PBEsol run on monoclinic ZrO2, space group P21/c, doped with potassium (6.25% of cation sites) and containing 4.69% compensating oxygen vacancies, fully relaxed, single Zr30K2O61 SQS finished: mean static permittivity (at fixed strain) = 20.2, lowest principal static permittivity (at fixed strain) = 16.8, middle principal static permittivity (at fixed strain) = 21.6, highest principal static permittivity (at fixed strain) = 22.2
HSE06 on r2SCAN+rVV10 cells run on glassy HfO2 (remark: a learned potential made the glass) finished: calculated gap with tail states = 5.57 eV